Task: estimate the r2SCAN+rVV10 result for tetragonal MoFeO₄Cl [No. 129].
Answer: bulk modulus 42 GPa

Q: What does vdW-DF3-opt1 give for CdMg3Zn4Se8 [P3m1] (remark: doubtful: it includes the strain energy of another functional's geometry)?
A: The formation energy is -0.91 eV/atom.